First-principles data

Formula  Space group  Method  Formation enthalpy [eV per atom]
Mo2CSi  P63/mmc  r²SCAN  -0.13